First-principles data

Calculations on Co₂Ni₂GeSi₃ [Fmm2, no. 42] with HISS yield a density of states N(E) averaged over approximately EF ± 0.2 eV of 0.132 states/eV per atom, a DOS spin polarization near EF of 49.63 % and a largest on-site spin moment of 1.220 μB. With vdW-DF3-opt2, we obtain for a (100)-oriented RbCuO₂ surface [Cmcm, no. 63] (4.9 Å thick) an electron affinity χ of 2.1 eV. With PBEsol, we obtain for a neutral Y vacancy (site 1 of 3) in Y₅Hf₃N₈ [R3̄m, no. 166] (pure-element reservoirs, 32-atom supercell) a defect formation energy of 5.2 eV. With PBEsol, we obtain for Zr₂AuGe₂ [P4/mbm, no. 127] a density of states N(E) averaged over approximately EF ± 0.4 eV of 0.413 states/eV per atom. Calculations on Mn₂Co₄SiGe [P4/mmm, no. 123] with PBEsol yield a cell volume per atom of 11 Å³ per atom. With HSEsol, we obtain for a sheet of InSbS [C2/m] (4 layers) a calculated minimum direct band gap of 1.762 eV. With r2SCAN, we obtain for ScNbC₂ [P6₃/mmc, no. 194] a unit-cell parameter a of 3.230 Å and a cell length c of 10.43 Å. With r2SCAN+rVV10, we obtain for PdPbF6 [R-3m] a cell volume per atom of 13 Å³ per atom.